First-principles data

Compound & Symmetry & System & Method & Remark & Result & measured \\
\hline
Rh3NiGa2 & P4/mmm & (110) surface, 8.4 Å film & r²SCAN+rVV10 & - & E_surf 2.1 J/m^2 & - \\
IrBa2O4 & I4/mmm & F_O defect (next to 1 Ir), 1 in every 20 substituted & DFT-PBEsol & - & energy of substitution -1.3 eV & - \\
SnPb5Se4S2 & P2/m & - & DFT-PBEsol & - & volume 27 A^3/atom & - \\
Al2AgV & P4/mmm & neutral Al_Ag defect, 32-site supercell, all Δμ = 0 relative to the elemental phases & SevenNet-0 (machine-learned potential) & - & formation enthalpy 0.2 eV & - \\
CdO (cadmium oxide) & Fm-3m & Na_Cd defect, with 3.7% sodium & DFT-r2SCAN & - & density of states within about 0.4 eV of the Fermi energy 0.397 states/eV per atom & - \\
AgLa2Si3(11-20) slab & P-6m2 & 8.4-Å-thick slab & DFT-r2SCAN & - & E_surf 1.0 J/m^2 & - \\
ZnTe (zinc telluride) & - & As_Zn defect, 1 in every 27 substituted & DFT-r2SCAN & doubtful: the moment doesn't fit the electron count, so bands are partly filled on this k-mesh & calculated widest band gap in the vicinity of the Fermi level 1.212 eV; calculated occupied-unoccupied gap 0.000 eV & undoped ZnTe (F-43m): band gap 2.26 eV (298 K) \\
Al2PtSrSi(100) slab & I4mm & 12.6-Å-thick slab & DFT-PBEsol & - & density of states within about 0.2 eV of the Fermi energy 0.370 states/eV per atom & - \\
MoTaTi2Si4 & Pmm2 & neutral V_Mo defect, 32-site supercell, all Δμ = 0 relative to the elemental phases & DFT-PBEsol & - & formation enthalpy 2.3 eV & - \\
Cu2Ti & - & thin film exposing the (10-10) face, ~7 Å thick, outermost Cu replaced by Co & DFT-r2SCAN & doubtful & electron work function 4.5 eV & - \\
Y3Sc3C2 & C2 & - & DFT (LDA) & - & density of states within about 0.4 eV of the Fermi energy 1.136 states/eV per atom & - \\
NiRhLaSi2(100) slab & I-4m2 & 6.1-Å-thick slab & DFT-r2SCAN & - & E_surf 1.5 J/m^2 & - \\
RuS & P4/nmm & sheet, 1 layer & DFT (LDA) & doubtful: it includes the strain energy of another functional's geometry & E_f -0.4 eV atom⁻¹ & - \\
NiTe (nickel(II) telluride) & R3m & - & DFT-r2SCAN & - & a 10.48 Å; unit-cell parameter c 3.621 Å; volumetric mass density 8.085 g/cc; ⟨dNN⟩ 2.546 Å; minimum interatomic distance 2.546 Å & NiTe (imgreite, P63/mmc): density 8.47 g/cm³ (calculated from X-ray cell) \\
TlHCl2 & P2_1/m & 2D sheet, 1 layer thick & DFT-PBEsol & - & E_vac − E_CBM 3.6 eV & - \\
PdAg2F6 & P-31m & neutral Pd-on-Ag antisite, 27-atom cell, from the pure elements & DFT-r2SCAN & - & formation enthalpy 0.9 eV & - \\
Al2Sr2O5 & Ima2 & - & DFT (LDA) & doubtful: it includes the strain energy of another functional's geometry & E_f -3.4 eV atom⁻¹ & - \\
ZnPSeS2 & C2/m & 2D sheet, 1 layer thick & r²SCAN+D4 & - & E_vac − E_CBM 3.7 eV & - \\
Cu2Zr2GeSiP2 & P-4m2 & neutral Zr_i defect, 32-site supercell, all Δμ = 0 relative to the elemental phases & DFT-PBEsol & - & formation enthalpy 5.0 eV & - \\
Al9W2Ti & Fmmm & - & DFT-HSE06 & - & E_f -0.3 eV atom⁻¹ & - \\
Sr3CaIrO6 & R-3c & S substituting for O, 1 in 24 & DFT-r2SCAN & - & total magnetic moment per cell 4 μB; highest spin moment of any atom 0.534 μB & - \\
InAlBaPo4 & I222 & - & DFT-r2SCAN & - & average distance between In and its 4 nearest neighbours 2.909 Å & - \\
Ba3SSe2 & P-3m1 & neutral V_Se defect, 24-atom supercell & DFT-HSE06 & doubtful: the moment doesn't fit the electron count, so bands are partly filled on this k-mesh & calculated widest band gap in the vicinity of the Fermi level 1.713 eV; calculated occupied-unoccupied gap 0.000 eV; total magnetic moment per cell 1.5 μB; highest spin moment of any atom 0.017 μB & - \\
Pt2FeW & P4/mmm & - & PBEsol+DMFT & - & calculated Eg 0.0 eV & - \\
Cu4AgU & F-43m & Ta_U defect, 1 in every 4 substituted & DFT-HSE06 & not the ground state & total magnetic moment per cell 6.614 μB; highest spin moment of any atom 1.987 μB & - \\
CuNi3Ti2 & P-3m1 & - & DFT-r2SCAN & - & density of states within about 0.4 eV of the Fermi energy 0.832 states/eV per atom & - \\
AgGaS2 & Pna21 & Sb substituting for S (site 2 of 2), 1 in 16 & r²SCAN+D4 & - & total magnetic moment per cell 1 μB; highest spin moment of any atom 0.255 μB & - \\
Si2CGe & Pmc21 & neutral C vacancy (site 2 of 2), 32-atom cell & DFT-r2SCAN & - & average outward displacement of the defect's nearest neighbors -0.203 Å; largest displacement magnitude among host-lattice atoms 0.428 Å & - \\
WNb2CN2(11-20) slab & P-6m2 & 4.4-Å-thick slab & DFT-HSE06 & - & density of states within about 0.2 eV of the Fermi energy 0.472 states/eV per atom & - \\
NbSe2 (niobium diselenide) & P6_3/mmc & Sb_Se defect (site 2 of 2), 1 in every 32 substituted & HSE06+D3(BJ) & doubtful: the cells may differ in a second way, such as a distortion that only some of them made, so their differences needn't come from the stated change & energy of substitution 1.7 eV & - \\
Ta4CN & C2/m & neutral H interstitial, 36-atom cell & WC & - & density of states within about 0.4 eV of the Fermi energy 0.367 states/eV per atom & - \\
Pd8Mg(100) slab & I4/mmm & 12.4-Å-thick slab & DFT-HSE06 & - & density of states within about 0.2 eV of the Fermi energy 0.854 states/eV per atom & - \\